First-principles data

- CsCdAs3O6 (R3, rhombohedral): r2SCAN+D3(BJ) electron band mass 0.90 m₀